Simulation summary

* Hf5Zr3In2Bi2 (Imm2): r2SCAN meta-GGA average distance d_avg from Zr to the 14 nearest atoms 3.296 Å
* HfZr7Au8In4 (Amm2): r2SCAN meta-GGA average distance d_avg from Zr to the 14 nearest atoms 3.198 Å